{"formula": "orthorhombic Ba₃InP₃", "sg": "Cmce, orthorhombic", "xc": "r2SCAN+rVV10", "C11 [GPa]": 72.6, "C12 [GPa]": 32.4, "C13 [GPa]": 22.4, "C22 [GPa]": 65.2, "C23 [GPa]": 33.9, "C33 [GPa]": 82.2}